formula & case & method & theoretical Γ–Γ electronic gap with 68 membrane atoms per supercell [eV] \\
\hline
isolated H2S molecule on a freestanding monolayer of hexagonal BN with a four-atom nanopore (one nitrogen atom and its three neighbors missing) whose 6 rim atoms are replaced by oxygen & translocation transition state & HSE06-D3(BJ) on r2SCAN+rVV10 geometries & 4.02 \\